## gaseous Ge(SiH3)2, name: bis(silyl)germanium
ωB97M-V//ωB97X-D3(BJ) results
Ge 4p share of the extra electron's orbital in the relaxed anion: 86 %
H 1s share of the extra electron's orbital in the relaxed anion: 9 %
root-mean-square radius of the extra electron's orbital in the relaxed anion: 2.0 Å

## gaseous Ge(vinyl)2, name: divinylgermanium
ωB97M-V//ωB97X-D3(BJ) results
Ge 4p share of the extra electron's orbital in the relaxed anion: 69 %
C 2p share of the extra electron's orbital in the relaxed anion: 30 %
root-mean-square radius of the extra electron's orbital in the relaxed anion: 2.3 Å

## gaseous GeMe2(tBu), name: (tert-butyl)dimethylgermanium
ωB97M-V//ωB97X-D3(BJ) results
Ge 4p share of the extra electron's orbital in the relaxed anion: 58 %
Ge 4s share of the extra electron's orbital in the relaxed anion: 18 %
C 2p share of the extra electron's orbital in the relaxed anion: 13 %
H 1s share of the extra electron's orbital in the relaxed anion: 7 %
root-mean-square radius of the extra electron's orbital in the relaxed anion: 2.0 Å

## gaseous GeMeCl2, name: dichloro(methyl)germanium
ωB97M-V//ωB97X-D3(BJ) results
Ge 4p share of the extra electron's orbital in the relaxed anion: 34 %
Ge 4s share of the extra electron's orbital in the relaxed anion: 23 %
Cl 3p share of the extra electron's orbital in the relaxed anion: 21 %
C 2p share of the extra electron's orbital in the relaxed anion: 14 %
root-mean-square radius of the extra electron's orbital in the relaxed anion: 2.0 Å

## gaseous GeHF3, name: trifluorogermane
ωB97M-V//ωB97X-D3(BJ) results
Ge 4p share of the extra electron's orbital in the relaxed anion: 37 %
Ge 4s share of the extra electron's orbital in the relaxed anion: 26 %
F 2p share of the extra electron's orbital in the relaxed anion: 26 %
H 1s share of the extra electron's orbital in the relaxed anion: 6 %
share of the extra electron's orbital in the relaxed anion that lies outside the free atoms' occupied shells: 4 %
root-mean-square radius of the extra electron's orbital in the relaxed anion: 1.7 Å

## gaseous GeH2Cl, name: chlorogermyl radical
ωB97M-V//ωB97X-D3(BJ) results
Ge 4p share of the extra electron's orbital in the relaxed anion: 53 %
Ge 4s share of the extra electron's orbital in the relaxed anion: 20 %
H 1s share of the extra electron's orbital in the relaxed anion: 13 %
Cl 3p share of the extra electron's orbital in the relaxed anion: 12 %
root-mean-square radius of the extra electron's orbital in the relaxed anion: 1.9 Å

## gaseous GeH(OH)3, name: trihydroxygermane
ωB97M-V//ωB97X-D3(BJ) results
remark: the ion is at best metastable
Ge 4p share of the extra electron's orbital in the relaxed anion: 34 %
O 2p share of the extra electron's orbital in the relaxed anion: 20 %
Ge 4s share of the extra electron's orbital in the relaxed anion: 19 %
H 1s share of the extra electron's orbital in the relaxed anion: 17 %
share of the extra electron's orbital in the relaxed anion that lies outside the free atoms' occupied shells: 8 %
root-mean-square radius of the extra electron's orbital in the relaxed anion: 2.0 Å

## gaseous GeCl, name: chlorogermylidyne radical
ωB97M-V//ωB97X-D3(BJ) results
Ge 4p share of the extra electron's orbital in the relaxed anion: 92 %
Cl 3p share of the extra electron's orbital in the relaxed anion: 6 %
root-mean-square radius of the extra electron's orbital in the relaxed anion: 2.0 Å

## gaseous GeEt2Cl2, name: dichlorodiethylgermane
ωB97M-V//ωB97X-D3(BJ) results
Ge 4p share of the extra electron's orbital in the relaxed anion: 37 %
Cl 3p share of the extra electron's orbital in the relaxed anion: 28 %
Ge 4s share of the extra electron's orbital in the relaxed anion: 20 %
C 2p share of the extra electron's orbital in the relaxed anion: 8 %
root-mean-square radius of the extra electron's orbital in the relaxed anion: 2.1 Å